Calculated properties

[r2SCAN meta-GGA] Li2Lu2STe3 (C2): effective mass of electrons = 0.77 m_0
[HISS] Ba3NAs (P63/mmc): effective mass of electrons = 0.35 m_0
[vdW-DF3-opt2] Ba3HfTi2O9 (P-3m1): effective mass of electrons = 0.63 m_0
[r2SCAN meta-GGA] ordered CsCaBr2.5Cl0.5 (Amm2): effective mass of electrons = 0.47 m_0
[DFT (PBEsol)] Ca2OTe (I-42d): effective mass of electrons = 0.26 m_0
[r2SCAN meta-GGA] CaLaAgSe3 (P21/m): effective mass of electrons = 0.49 m_0
[HSE06 hybrid DFT] Hf4Ir4BiSb3 (P-43m): effective mass of electrons = 0.18 m_0
[r²SCAN+D3(BJ)] Mg2Sc3AlO8 (R-3m): effective mass of electrons = 1.06 m_0
[r2SCAN meta-GGA] ordered SrGe0.5Si0.5N2 (I-4) (remark: doubtful): effective mass of electrons = 0.34 m_0
[DFT (PBEsol)] RbLi2InBr4Cl2 (P-1): effective mass of electrons = 0.66 m_0
[SCAN+rVV10] Rb2BeO2 (I4/mmm): effective mass of electrons = 0.44 m_0
[r2SCAN meta-GGA] PbNb2O6 (C2/m): effective mass of electrons = 1.01 m_0